{"formula": "Si diffusion along the Σ7 (21-30)[0001] symmetric tilt grain boundary in hcp Ru", "xc": "PBEsol", "remark": "the same calculation in r2SCAN missed its lab check; may depend on the cell's width", "activation energy for migration of the Si interstitial or interstitialcy along [4-510] [eV]": 3.68}